Computed values

| Crystal | Symmetry | Case | Method | Result |
|---|---|---|---|---|
| NbSSe | - | nanosheet, +1.5% in-plane biaxial strain | PBE | mean nearest-neighbour distance 2.535 Å; thickness between the outermost atoms 3.199 Å; shortest bond length from Se to its first coordination sphere 2.634 Å; longest Se bond length in the first coordination shell 2.634 Å |
| 3R-MoS2 | R3m | +2.25% shear strain between [0001] and [11-20] | PBE+D3(BJ) | mean nearest-neighbour distance 2.398 Å; shortest bond length from Mo to its first coordination sphere 2.397 Å; longest Mo bond length in the first coordination shell 2.402 Å |
| AlMoTiC | P-3m1, trigonal | biaxially strained by +3% in the (0001) plane, cell otherwise fixed | PBEsol | mean nearest-neighbour distance 2.294 Å; shortest bond length from Ti to its first coordination sphere 2.123 Å; longest Ti bond length in the first coordination shell 2.123 Å |
| LaYTa2O8 | P2 | +2.4% biaxial strain in the (001) plane, other dimensions held | PBE | mean nearest-neighbour distance 2.019 Å; shortest bond length from Ta to its first coordination sphere 1.898 Å; longest Ta bond length in the first coordination shell 2.230 Å |
| MoWO6 | Pmm2, orthorhombic | strained +1.12% in shear between [010] and [100] | PBEsol | mean nearest-neighbour distance 1.820 Å; shortest bond length from O to its first coordination sphere 1.721 Å; longest O bond length in the first coordination shell 1.900 Å |
| GdSeS | P4/nmm, tetragonal | strained +2.25% in shear between [100] and [001] | PBE | mean nearest-neighbour distance 2.827 Å; shortest bond length from S to its first coordination sphere 2.826 Å; longest S bond length in the first coordination shell 2.913 Å |
| NiPtGe2 | Pmn21, orthorhombic | strained +5.4% in shear between [010] and [001] | PBEsol | mean nearest-neighbour distance 2.409 Å; shortest bond length from Pt to its first coordination sphere 2.377 Å; longest Pt bond length in the first coordination shell 2.934 Å |
| Nb2AsP | Imm2, orthorhombic | biaxially strained by +1.6% in the (001) plane, cell otherwise fixed | PBEsol | mean nearest-neighbour distance 2.569 Å; shortest bond length from As to its first coordination sphere 2.619 Å; longest As bond length in the first coordination shell 2.627 Å |
| SnO | - | sheet, +1% biaxial strain in its plane | PBEsol | mean nearest-neighbour distance 2.237 Å; thickness between the outermost atoms 2.330 Å; shortest bond length from O to its first coordination sphere 2.237 Å; longest O bond length in the first coordination shell 2.237 Å |
| AlHf | P4/mmm, tetragonal | cell parameters taken from TiAl | r2SCAN | mean nearest-neighbour distance 2.815 Å; average Hf-site bond length (12 nearest neighbors) 2.832 Å |
| Sn4S5Se3 | P3m1 | on the lattice of Mo4S5Se3 | PBE+D3(BJ) | mean nearest-neighbour distance 2.624 Å; average Sn-site bond length (6 nearest neighbors) 2.639 Å |
| Zr2SrPbO6 | Fm-3m, cubic | cell parameters taken from PbSrTi2O6 | PBEsol | mean nearest-neighbour distance 2.115 Å; average Zr-site bond length (6 nearest neighbors) 1.953 Å |
| MoNbS3 | P21/m, monoclinic | strained +2.25% in shear between [001] and [010] | r2SCAN | mean nearest-neighbour distance 2.419 Å; shortest bond length from S to its first coordination sphere 2.331 Å; longest S bond length in the first coordination shell 2.791 Å |
| Pb3WO5BrCl | Cmcm | -3% biaxial strain in the (010) plane, other dimensions held | r2SCAN | mean nearest-neighbour distance 2.217 Å; shortest bond length from Br to its first coordination sphere 3.035 Å; longest Br bond length in the first coordination shell 3.052 Å |
| SnNi2Au | Fm-3m, cubic | cell parameters taken from PdNi2Sn | PBEsol | mean nearest-neighbour distance 2.602 Å; average Au-site bond length (8 nearest neighbors) 2.602 Å |
| C | - | sheet, -1% biaxial strain in its plane | r2SCAN | mean nearest-neighbour distance 1.404 Å; thickness between the outermost atoms 0.000 Å; shortest bond length from C to its first coordination sphere 1.404 Å; longest C bond length in the first coordination shell 1.404 Å |
| Cu3NbTi | I4mm, tetragonal | strained +1.5% in shear between [110] and [001] | PBEsol | mean nearest-neighbour distance 2.538 Å; shortest bond length from Cu to its first coordination sphere 2.478 Å; longest Cu bond length in the first coordination shell 3.233 Å |
| MnCaO2 | C2/m, monoclinic | biaxially strained by -2.4% in the (001) plane, cell otherwise fixed | PBE | mean nearest-neighbour distance 2.257 Å; shortest bond length from Mn to its first coordination sphere 2.234 Å; longest Mn bond length in the first coordination shell 2.247 Å |
| W2MoReS8 | P-6m2 | +4.5% shear strain between [1-100] and [11-20] | r2SCAN+D3(BJ) | mean nearest-neighbour distance 2.384 Å; shortest bond length from Mo to its first coordination sphere 2.385 Å; longest Mo bond length in the first coordination shell 2.422 Å |
| BaSrTi2O6 | P4/mmm | on the lattice of BaSrHf2O6 | PBE | mean nearest-neighbour distance 2.264 Å; average Ti-site bond length (6 nearest neighbors) 2.093 Å |
| CsKSn2Cl6 | P4/mmm | on the lattice of CsRbSn2Cl6 | PBEsol | mean nearest-neighbour distance 2.966 Å; average K-site bond length (12 nearest neighbors) 3.849 Å |
| Al3B2P2As3 | R3m, rhombohedral | biaxially strained by -3% in the (11-20) plane, cell otherwise fixed | PBE | mean nearest-neighbour distance 2.150 Å; shortest bond length from As to its first coordination sphere 2.048 Å; longest As bond length in the first coordination shell 2.413 Å |
| NbTiSi4 | P21/m, monoclinic | cell parameters taken from TiVSi4 | r2SCAN | mean nearest-neighbour distance 2.461 Å; average Nb-site bond length (10 nearest neighbors) 2.626 Å |
| Sn3GeSi2N8 | Pm, monoclinic | biaxially strained by +2% in the (001) plane, cell otherwise fixed | PBE | mean nearest-neighbour distance 1.870 Å; shortest bond length from Si to its first coordination sphere 1.757 Å; longest Si bond length in the first coordination shell 1.878 Å |